At the r²SCAN level, YLuTa2O8 in P2, #3 (+1.2% biaxial strain in the (010) plane) shows a hole effective mass mh* harmonically averaged over directions of 1.965 m_e, an elastic strain energy of 3.637 meV atom⁻¹ and an avg. in-plane stress (+ = tension) of 4.221 GPa.
According to rev-vdW-DF2, SiBr4 in P21/c, #14 (+0.75% uniaxial strain along [001]) has a hole effective mass mh* harmonically averaged over directions of 2.501 m_e, an elastic strain energy of -0.020 meV atom⁻¹ and a uniaxial stress (tension positive) of 0.083 GPa.
At the r²SCAN level, ordered Ga0.5Al0.5P in Cm, #8 shows a hole effective mass mh* harmonically averaged over directions of 0.370 m_e.
At the GGA-PBE level, Mg2SiO4 in Fd-3m, #227 (-3% biaxial strain in the (001) plane, other dimensions held) (remark: doubtful) shows a hole effective mass mh* harmonically averaged over directions of 2.132 m_e.